Calculations on the complex formed by a C atom occupying a N lattice site and the N vacancy in wurtzite aluminium nitride [P63mc] (charge +3, spin 1/2, about Cs symmetry, nucleus: Al with 3 N at 1.87 to 1.88 Å and 1 C at 2.08 Å, 2.08 Å from the atom with the most spin, mean of 2 alike) with PBEsol on HSE06 geometries yield a quadrupole coupling eQVzz/h of ²⁷Al of 7.90 MHz and a net spin on the atom (in its Voronoi cell) of 0.046 electrons.